H-saturated Si(100)-2×1 (two H per dimer, one on each Si), band of the wag of H bonded to two B (mixed with the motion of the slab's own bonds; Si-B stretch of BH bonded to B and Si; the lower in wavenumber of 2 such; one mode per cell) at the reacting site after the step Si-H* + B2H6 → Si-B2H5* + H2, 1.2 nm² per periodic cell | DFT-PBEsol (remark: not checked against measurements; the product may have lower forms; rough, from few k-points) | infrared band strength per cell, summed over the two in-plane axes: 35 km/mol
α-cristobalite SiO2(101) with 4.9 single silanols per nm², band of the bend of OH bonded to Si (mixed with the Si-O stretch of OH bonded to Si; the higher in wavenumber of 2 such; one mode per cell) at the reacting site before the step O-HfCl3* + MeNH2 → O-HfCl2(NHMe)* + HCl (earlier: HfCl4 binds at O-H and loses Cl as HCl), 1.6 nm² cell | DFT-PBEsol (remark: not checked against measurements) | out-of-plane IR intensity per cell: 4.1 km/mol
bare Ir(111), band of the antisymmetric N-H stretch of NH2 bonded to two Ir (2 modes per cell) at the reacting site after the step N2H4 → NH2* + NH2* (N2H4 dissociates at its N-N bond), 1.0 nm² cell | r²SCAN+rVV10 (remark: not checked against measurements; the product may have lower forms) | out-of-plane IR intensity per cell: 0.0 km/mol
4H-SiC(0001) with 1 ML of OH atop the surface Si atoms, band of the bend of OH bonded to Si (5 modes per cell) at the reacting site after the step O-H* + MoO2Cl2 → O-MoO2Cl* + HCl, 1.0 nm² per periodic cell | rev-vdW-DF2 (remark: not checked against measurements; an idealized termination; the product may have lower forms) | out-of-plane IR intensity per cell: 59 km/mol
TiN(100), clean surface, band of the antisymmetric Si-C stretch of CH3 bonded to Si (mixed with the rock of CH3 bonded to Si; the lower in wavenumber of 2 such; 2 modes per cell) at the reacting site after the step SiMe3Cl → SiMe3* + Cl*, 1.2 nm² per periodic cell | r²SCAN+rVV10 (remark: not checked against measurements; the product may have lower forms) | out-of-plane IR intensity per cell: 0.0 km/mol
uncovered (0001) face of ruthenium, band of the bend of CH bonded to two C and two Ru (mixed with the bend of CH bonded to two C and Ru; C-C stretch of CH bonded to two C and Ru; the 2nd highest in wavenumber of 3 such; one mode per cell) at the reacting site after the step RuCp2 → C10H9Ru* + H* (RuCp2 dissociates at a C-H bond of a ring), 1.0 nm² per periodic cell | rev-vdW-DF2 (remark: not checked against measurements; the product may have lower forms) | out-of-plane IR intensity per cell: 0.0 km/mol
uncovered (110) face of molybdenum, band of the antisymmetric C-H stretch of CH3 bonded to three Mo (one mode per cell) at the reacting site after the step Pt(MeCp)Me3 → Pt(MeCp)Me2* + Me*, 1.1 nm² per periodic cell | rev-vdW-DF2 (remark: not checked against measurements; other bonds also changed, which the equation doesn't show; the product may have lower forms) | out-of-plane IR intensity per cell: 0.0 km/mol
NH2/NH-terminated β-Si3N4(0001) (6.0 NH2 nm⁻², 6.0 NH nm⁻²), band of the antisymmetric C-H stretch of CH2 bonded to C and Si (one mode per cell) at the reacting site after the step N-H* + Si(nPr)(OMe)3 → N-Si(nPr)(OMe)2* + MeOH, 1.5 nm² per periodic cell | r²SCAN+rVV10 (remark: not checked against measurements; the product may have lower forms) | out-of-plane IR intensity per cell: 6.4 km/mol
uncovered (111) face of aluminum, band of the Mo-Cl stretch of Cl bonded to Mo (mixed with the Al-Cl stretch of Cl bonded to Al and Mo; one mode per cell) at the reacting site after the step MoO2Cl2 → MoO2Cl* + Cl*, 1.1 nm² per periodic cell | r²SCAN+rVV10 (remark: not checked against measurements; this method's intensities are noisy here, and weak ones by twofold or more; the product may have lower forms) | out-of-plane IR intensity per cell: 45 km/mol
bare AlN(10-10), band of the torsion of CH3 bonded to N (mixed with the motion of the slab's own bonds; 5 modes per cell) at the reacting site after the step Hf(NMe2)4 → Hf(NMe2)3* + NMe2*, 0.9 nm² cell | DFT-PBEsol (remark: not checked against measurements; the product may have lower forms; less sure, as it couples to atoms that were held; rough, from few k-points) | infrared band strength per cell, summed over the two in-plane axes: 130 km/mol
m-HfO2(001), aminated, with bridging NH2 and bridging OH densities of 3.8 and 3.8 per nm² respectively, band of the rock of NH2 bonded to two Hf (3 modes per cell) at the reacting site before the step N-H* + HfCl4 → N-HfCl3* + HCl, 1.1 nm² per periodic cell | rev-vdW-DF2 (remark: not checked against measurements) | out-of-plane IR intensity per cell: 1.6 km/mol
Ge(100)-(2×1) surface made up of H–Ge–Ge–OH dimers with all OH groups on one side of the row, band of the N-C stretch of CH3 bonded to N (mixed with the N-C stretch of CH2 bonded to C and N; the higher in wavenumber of 2 such; 3 modes per cell) at the reacting site after the step O-H* + Hf(NEtMe)4 → O-Hf(NEtMe)3* + HNEtMe, 1.3 nm² per periodic cell | DFT-PBEsol (remark: not checked against measurements; the product may have lower forms) | out-of-plane IR intensity per cell: 34 km/mol
hydroxylated alpha-Al2O3 (0001) carrying 15.3 × 10¹⁴ bridging OH/cm², band of the O-H stretch of OH bonded to two Al (3 modes per cell) at the reacting site after the step O-H* + (O)2MoF4* → (O)3MoF3* + HF (earlier: MoF6 binds at O-H and loses F as HF, then the grafted group loses F as HF to another O-H), 1.4 nm² per periodic cell | DFT-PBEsol (remark: not checked against measurements; the product may have lower forms) | out-of-plane IR intensity per cell: 37 km/mol
hydroxylated (0001) surface of hexagonal La2O3 with 10.0 OH groups per square nanometer, band of the symmetric C-H stretch of CH3 bonded to Si (3 modes per cell) at the reacting site after the step O-H* + SiMe3(NMe2) → O-SiMe3* + HNMe2, 1.2 nm² per periodic cell | DFT-PBEsol (remark: not checked against measurements; one of several forms of this termination; the product may have lower forms) | out-of-plane IR intensity per cell: 2.1 km/mol
amorphous InGaZnO4 with 6.9 OH/nm², band of the bend of OH bonded to two Zn (the higher in wavenumber of 2 such; one mode per cell) at the reacting site before the step O-H* + O-WF5* → (O)2WF4* + HF (earlier: WF6 binds at O-H and loses F as HF), 1.2 nm² per periodic cell | r²SCAN+rVV10 (remark: not checked against measurements; one small patch, and a learned potential made the glass) | out-of-plane IR intensity per cell: 0.2 km/mol